r2SCAN on HSE06 geometries predicts that Zn on Al's site next to interstitial H in alpha-Al2O3 (R-3c) (charge +2, spin 1, about C1 symmetry, nucleus: Zn with 3 O at 1.86 to 1.89 Å, part of the defect, 3.12 Å from the atom with the most spin) (remark: the isotropic part lacks core polarization) has an isotropic part of the zinc-67 hyperfine coupling of 0.23 MHz and a ⁶⁷Zn anisotropic hyperfine constant b (A∥ = a + 2b) of 0.06 MHz. r2SCAN predicts that Sc on Y's site in cubic Y2O3 (Ia-3) (on the Y site with 6 O neighbours at a mean 2.28 Å, net spin 0 μB at charge 0 and 1 μB at charge -1) (remark: the host also self-traps holes; such values missed their lab check) has a 0 K emission peak width (FWHM) for capture of a VBM hole by the -1 charge state of 0.55 eV. rev-vdW-DF2 on r2SCAN+rVV10 geometries predicts that the reaction Zn-O + H2 → Zn-H + H-O of one molecule with one Zn-O bond in amorphous InGaZnO4 (mean over 3 typical bonds) (remark: barely checked against measurements; a learned potential made the glass; probably about 0.2 eV too low, to judge by coupled cluster on molecules; the search is unsure in glasses with a metal; reducing the cations instead may be far more favourable) has an energy of the activated complex relative to the free gas and the bare glass of 1.60 eV. r2SCAN+rVV10 predicts that polar o-ZrO2 co-doped on the cation sublattice with Sr (6.25%) and Ta (12.5%) (cell relaxed to zero stress, single Zr26Ta4Sr2O64 SQS, all units switched together via the tetragonal structure) (remark: not checked against measurements; probably an upper bound; the tetragonal structure is distorted) has a ferroelectric switching barrier of 28.8 meV per formula unit. r2SCAN+rVV10 gives the band of the symmetric Mo-O stretch of O bonded to Mo and Rh (one mode per cell) at the reacting site after the step MoO2Cl2 → MoO2Cl* + Cl* on Rh(111) (clean) (1.0 nm² supercell) (remark: not checked against measurements; the product may have lower forms) a surface-normal component of the infrared intensity per cell of 1.5 km/mol. r2SCAN + defect scattering theory predicts that N at a vacancy of Pt near Pt on Al's site in PtAl2 (Fm-3m, no. 225) (remark: not checked against measurements) has a specific residual resistivity (dilute limit) of 17.9 μΩ cm per at.%. PBEsol on HSE06 geometries gives Li substituting for Ga next to B substituting for Ga in alpha-GaN (charge state -1, total spin 1/2, approximate point group C1) a combined contribution of all boron atoms to the net spin magnetisation of -0.01 electrons, a combined contribution of all gallium atoms to the net spin magnetisation of 0.01 electrons, a combined contribution of all lithium atoms to the net spin magnetisation of 0.01 electrons and a combined contribution of all nitrogen atoms to the net spin magnetisation of 0.98 electrons. rev-vdW-DF2//r2SCAN+rVV10 predicts that the reaction BH3(g) → BH2* + H* (dissociative adsorption) at two neighbouring top atoms (bare C and bare C) on otherwise H-passivated C(111) diamond surface (surface cell area 0.88 nm²) (remark: not checked against measurements; a structure isn't fully relaxed; its electronic state is in doubt) has a reaction energy ΔE, separated reactants → product of -3.95 eV. r2SCAN with HSE06 band edges predicts that W in an interstitial position in ordered Mg0.25Zn0.75Se (P-43m, no. 215) (ordered structure, atoms exchanged with the bulk elements) (remark: a lower state may be missing; not checked against measurements) has a ΔHf (EF = E_VBM + Eg/2) of 5.08 eV and an equilibrium charge state for a mid-gap Fermi level of 2 e. r2SCAN+rVV10//rev-vdW-DF2 predicts that H2/Al-terminated Al3Ta(110) with an I precoverage of 6.5 nm⁻² (1.4 nm² surface supercell) (remark: the same calculation in rev-vdW-DF2 missed its lab check on clean surfaces; the layer has a lower arrangement that the search missed) has a binding energy to the surface (negative if bound) of -0.05 eV and a change in adsorption energy relative to the clean surface (positive = weaker binding) of 0.01 eV. r2SCAN+rVV10 gives a single V adatom on one-layer MoTe2 (remark: this method missed its lab check on barriers; the program warned about an electronic state) a minimum activation energy for surface diffusion by hopping of 0.509 eV. HSE06 gives F substituting for O in A-type La2O3 (O site with 6 La ligands, mean bond length 2.73 Å, net spin moment 0 μB when the charge is +1 and 1 μB when it is 0) a configuration coordinate displacement ΔQ for the +1/0 transition of 2.66 amu^½ Å and a largest atomic displacement between the +1 and 0 charge states of 0.09 Å.